Within r2SCAN, Mn3SnGe2 in P6/mmm, No. 191 is found to have a density of 6.94 g/cm³, an energy above competing phases of 82 meV/atom, a cohesive energy of 3.52 eV/atom and a states at Fermi level of 0.44 per eV per atom.